When a Tc-on-Si substitution (TcSi) in α-quartz silicon dioxide (charge +2, spin 1/2, about C2 symmetry, nucleus: Si with 4 O at 1.58 to 1.74 Å, 3.28 Å from the atom with the most spin, mean of 2 alike) is calculated with PBEsol on HSE06 geometries (remark: the isotropic part lacks core polarization), the isotropic ²⁹Si hyperfine coupling a is -4.27 MHz and the axial ²⁹Si hyperfine coupling b (A∥ = a + 2b) is -0.98 MHz.

We ran transition-state theory with Eckart tunneling on PW6B95-D3(BJ)//ωB97X-D3(BJ) on the gas-phase reaction C6H5NH2 + cyclo[CH2SiH2CH2SiH2] → C6H5NHSiH2CH2SiH2CH3 (second reactant: a molecular model of a carbosilane ring of two Si; surface modeled: a low-k organosilicate) (remark: not checked against measurements) and found that its log10 of the rate constant in cm³ molecule⁻¹ s⁻¹ (100 °C, high-pressure limit) is -35.1, its log10 of the rate constant in cm³ molecule⁻¹ s⁻¹ (200 °C, high-pressure limit) is -30.9, its log10 of the rate constant in cm³ molecule⁻¹ s⁻¹ (300 °C, high-pressure limit) is -28.2 and its log10 of the rate constant in cm³ molecule⁻¹ s⁻¹ (400 °C, high-pressure limit) is -26.2.

We ran rev-vdW-DF2 on a single Ga_Mo defect on a site 2.3 Å under the stepped (321) surface of Mo (remark: this method missed its lab check on pure metals) and found that its substitution energy (Ga taken from gaseous GaH3 minus 3/2 H2, Mo returned to solid Mo) is -1.41 eV and its segregation energy (from the like site 4.0 Å deep, negative if this site is favored) is 0.11 eV.

We ran LAK on Pd3Pb2As (Cmc2_1, #36) (DFT structure at the r2SCAN level, a axis longest and c shortest) and found that its ballistic conductance per area (across the (111) plane) is 0.320 ×10¹⁵ S/m².

When N on O's site in amorphous InGaZnO4 (cooled at 3 K/ps) (at an O site originally bonded to Zn at 1.97 Å, In at 2.10 Å, In at 2.27 Å, In at 2.45 Å) is calculated with HISS (remark: a learned potential made the glass; not checked against measurements, and a related check on crystals missed; one site in one model), the transition level below conduction band (+1/-1) is 1.31 eV and the transition level above valence band (+1/-1) is 2.19 eV.

When HF attack on the phosphosilicate glass (PSG) model cluster PO(OH)2-OPO(OH)2 in water with rupture of the P–O bond (3 extra explicit H2O, [etchant] = 1 M, associative pathway) is calculated with PBE0-D3(BJ)/SMD//B3LYP-D4 (remark: this method missed its lab check), the Gibbs energy of the reactant complex relative to the separated reactants (25 °C) is -30.5 kJ/mol, the Gibbs energy of the first transition state relative to the separated reactants (P-F forms and H transfer, 25 °C) is 58.5 kJ/mol, the Gibbs energy of the first intermediate relative to the separated reactants (adduct, 25 °C) is 29.7 kJ/mol, the Gibbs energy of the second intermediate relative to the separated reactants (adduct, 25 °C) is 8.8 kJ/mol, the Gibbs energy of the third transition state relative to the separated reactants (P-O breaks and H transfer, 25 °C) is 12.2 kJ/mol and the Gibbs energy of the product complex relative to the separated reactants (25 °C) is -58.1 kJ/mol.

When the formation of Mo(NH2)* and HI* from Mo(NH2)I* and H* on the (001) facet of β-Mo2N terminated by both molybdenum and nitrogen is calculated with optB88-vdW//rev-vdW-DF2 (remark: this method puts whole depositions too far uphill; the program warned about an electronic state), the reaction energy (each species adsorbed separately) is 2.53 eV.

We ran r2SCAN on a H–H defect pair (H_i–H_i) in α-aluminium oxide (most favourable atomic arrangement for each defect charge) (remark: not checked against measurements) and found that its relaxation volume (charge +2, Fermi level at the valence band top) is 8.4 Å³, its relaxation volume (charge +2, Fermi level at the conduction band bottom) is 24.3 Å³, its slope of the formation energy with tensile biaxial strain in the (001) plane (charge +2, Fermi level at the valence band top) is 28 meV/%, its slope of the formation energy with tensile strain under uniaxial stress along [100] (charge +2, Fermi level at the valence band top, minimum over orientations) is -8 meV/% and its slope of the formation energy with tensile strain under uniaxial stress along [100] (charge +2, Fermi level at the valence band top, maximum over orientations) is 19 meV/%.

When a C–Li defect pair (CN–LiAl) in wurtzite aluminum nitride (most favourable atomic arrangement for each defect charge) is calculated with DD-r2SCAN (remark: not checked against measurements), the lowest principal value of the elastic dipole (positive if it expands the crystal) (charge -1, Fermi level at the valence band top) is -3.1 eV, the middle principal value of the elastic dipole (positive if it expands the crystal) (charge -1, Fermi level at the valence band top) is 16.3 eV and the highest principal value of the elastic dipole (positive if it expands the crystal) (charge -1, Fermi level at the valence band top) is 16.3 eV.

When a 0°-aligned MoS2 bilayer undergoing interlayer slip from AbA-BcB to AbA-CaC stacking (out-of-plane pressure of 8 GPa, stacking labeled bottom to top, anions in uppercase) is calculated with LDA (remark: not checked against measurements), the lattice constant (fixed at the lone layer's) is 3.120 Å, the change in the electrostatic potential step (vacuum above minus below) is 334.2 mV, the switchable 2D polarization (half the magnitude of the change in the vertical dipole per area) is 1.480 pC/m, the sliding barrier is 69.30 meV per unit cell, the sliding barrier per area is 8.218 meV/Å² and the peak interlayer shear stress is 2280 MPa.

We ran ωB97M-V/SMD//B3LYP-D4 on the aqueous-phase reaction of HF2⁻ with SiH(SiH3)2-SiH3 (Si cluster model) that breaks the Si-Si bond (3 extra explicit H2O, [etchant] = 1 M, associative pathway) (remark: this method missed its lab check) and found that its gas-phase electronic part of the Gibbs energy barrier at 25 °C is 12.6 kJ/mol, its continuum solvation part of the Gibbs energy barrier at 25 °C is 53.3 kJ/mol, its zero-point part of the Gibbs energy barrier at 25 °C is -4.3 kJ/mol, its thermal enthalpy part of the Gibbs energy barrier at 25 °C is 4.7 kJ/mol and its entropic (-TΔS) part of the Gibbs energy barrier at 25 °C is 42.1 kJ/mol.

We ran PBE0-D3(BJ)/SMD//B3LYP-D4 on the HBr + Ga(OH)2(PH2)(H2O) reaction yielding PH3 + GaBr(OH)2(H2O) in water (non-ionized species at 1 mol·L⁻¹ in pure water, solvent not modeled explicitly) (remark: checked against only a few measurements) and found that its Gibbs energy of reaction at 25 °C is -86.5 kJ/mol.

When interstitial O in Au (Fm-3m) (in the lowest form on its migration path) is calculated with RPBE (remark: the same calculation in PBEsol missed its lab check), the isotropic principal value of the elastic dipole (positive if it expands the crystal) is 12.0 eV.

When an O atom (bonded to 1 In and 2 Ga; 2.69 Å from the defect) at interstitial H (charge -1; as a hydroxyl; nearest metals Ga at 2.4 Å, In at 2.5 Å, Ga at 2.6 Å, In at 2.6 Å and In at 2.7 Å) in amorphous In-Ga oxide (In:Ga = 2:1) is calculated with HSE06 on r2SCAN geometries (remark: such values missed their lab check; a learned potential made the glass; metals trap two of the electrons, and in HSE06 such forms are almost never as stable as charge +1), the quadrupole coupling C_Q of ¹⁷O is 4.92 MHz.

We ran r2SCAN+rVV10 on wurtzite AlN with Zr on 6.25% of the cation sites and compensating vacancies on 2.08% of the cation sites ((0001) film at -2% biaxial strain, one quasi-random Al44Zr3N48 cell) and found that its mean Bader charge of Al is 2.50 e, its mean Bader charge of Zr is 2.29 e and its mean Bader charge of N is -2.44 e.

We ran PBEsol on HSE06 geometries on Cu on C's site in C (Fd-3m) (charge -2, spin 1/2, about Cs symmetry, nucleus: Cu with 6 C at 1.78 to 2.49 Å, part of the defect and with the most spin) and found that its net spin on the atom (in its Voronoi cell) is 0.325 electrons.

We ran rev-vdW-DF2//r2SCAN+rVV10 on the removal of one surface atom as HfF4(g) on initially clean amorphous HfO2 after adsorption of 15.1 HF/nm² (in-plane supercell area: 1.20 nm2) (remark: not checked against measurements; a rebuilt layer, which a real surface needn't reach; an upper bound; one patch of a glass that a learned potential made) and found that its removal energy (at the easiest site found, with any ligands taken from the surface) is 2.51 eV.

When the reaction [C4H10O3Si]H* + MoO2Cl2 → [C4H10O3Si]MoOCl2(OH)* at a full inhibitor layer of butyltrihydroxysilane (bound by Si(nBu)(OH)3 → SiC4H11O3* + ½ H2; 5.6 per nm²) on bare (100) face of TiN (1.78 nm² periodic slab, gas held at 10 Pa) is calculated with transition-state theory on optB88-vdW//r2SCAN+rVV10 (remark: not checked against measurements; a higher saddle may lie on the way; the product can fall back, so it assumes a further step that takes 1 s; with estimated vibrations), the log10 of the net rate per site in s⁻¹, ignoring competing reactions (250 °C) is -35.0, the log10 of the net rate per site in s⁻¹, ignoring competing reactions (400 °C) is -30.6 and the log10 of the net rate per site in s⁻¹, ignoring competing reactions (550 °C) is -27.8.

When the reaction Ti-O + H2O → Ti-OH + H-O of one molecule with one Ti-O bond in a-TiSi2O6 (local environment of one typical 1.81 Å bond: 4 O around the attacked Ti, 1 Si and 1 Ti on the leaving O, whose remaining bond makes 155° with that bond) is calculated with r2SCAN+rVV10 (remark: a learned potential made the glass; other bonds change too), the zero-point correction to the energy of the molecule beside the bond before it reacts (relative to the free gas and the empty glass) is 0.12 eV.

We ran rev-vdW-DF2 on Ir(CH3C(O)CC(CH3)O)(C2H4)2 on Ir(111) (remark: some starts fell apart, so it may be short-lived) and found that its shortest bond from adsorbate Ir to surface Ir is 2.66 Å, its shortest bond from adsorbate C to surface Ir is 2.07 Å, its shortest bond from adsorbate O to surface Ir is 2.10 Å, its longest Ir-C bond length within the adsorbate is 2.17 Å, its longest C-C bond length within the adsorbate is 1.52 Å and its Ir-O bond length within the adsorbate is 2.32 Å.

We ran r2SCAN+rVV10 with HSE06 band edges on a Be-on-Sn substitution (BeSn) in α-stannous oxide (best-case growth conditions for incorporation, μ_Be = -3.11 eV and μ_Sn = 0 eV with the elemental standard states as zero) (remark: an unsure finite-size correction; not checked against measurements) and found that its formation energy with Fermi level at valence band top (charge 0) is 1.97 eV and its formation energy with Fermi level in mid gap is 1.97 eV.

We ran HSE06//r2SCAN+rVV10 on the removal of one surface atom as InCl(g) on initially clean InP(110) with 4.1 adsorbed HCl molecules per nm² (in-plane supercell area: 1.47 nm2) (remark: not checked against measurements; an upper bound) and found that its removal energy (at the easiest site found, with any ligands taken from the surface) is 3.02 eV.

We ran LAK on r2SCAN geometries on a Ga atom (neighbours O at 1.91, 1.92, 1.94, 1.96 and 1.98 Å; nearest metal Ga at 2.83 Å; 4.82 Å from the defect) at an O vacancy (charge +1; the missing O was bonded to 2 Ga and 1 Zn; nearest metals Ga at 1.6 Å, Zn at 2.0 Å, Ga at 2.5 Å, Ga at 2.8 Å and Ga at 3.2 Å) in amorphous Ga-Zn-O with Ga:Zn = 5:1 (remark: not checked against measurements; a learned potential made the glass; the isotropic part lacks core polarization; this form is never the stable one in HSE06) and found that its isotropic ⁶⁹Ga hyperfine coupling is 53.8 MHz, its principal ⁶⁹Ga hyperfine value (smallest in size) is 52.0 MHz, its principal ⁶⁹Ga hyperfine value (middle in size) is 52.2 MHz and its principal ⁶⁹Ga hyperfine value (largest in size) is 57.4 MHz.

When the reaction CNH* → NH* + C* on Co(0001) is calculated with r2SCAN+rVV10//rev-vdW-DF2 (remark: not checked against measurements), the reaction energy (each species adsorbed separately) is 0.13 eV.